2H-WSe2:Te (P63/mmc, [Te] = 3.2×10²⁰ cm⁻³, 1% of Se sites), bulk layered compound, periodic impurities in the neutral charge state, lattice vectors from r2SCAN+rVV10 before doping, SOC off by r2SCAN on r2SCAN+rVV10 geometries (remark: not checked against measurements) -> Ec(0.25 of K→H) − E_CBM in the undoped host 0.255 eV, Δ(E_valley − E_CBM) on doping for the conduction valley at fraction 0.25 from K toward H 0.006 eV, undoped-host depth of the valence-band extremum at K below the valence-band edge 0.225 eV, change on doping in the depth of the valence valley at K below the valence band edge -0.005 eV
2H-WS2:Fe (P63/mmc, [Fe] = 7.7×10²⁰ cm⁻³, 4.17% of W sites), bulk layered crystal, ordered array of neutral dopants, lattice fixed at undoped r2SCAN+rVV10, site symmetry -6m2, no SOC by LAK on r2SCAN+rVV10 geometries (remark: not checked against measurements; another form is close in energy, and other methods may prefer it) -> Ec(0.25 of K→H) − E_CBM in the undoped host 0.164 eV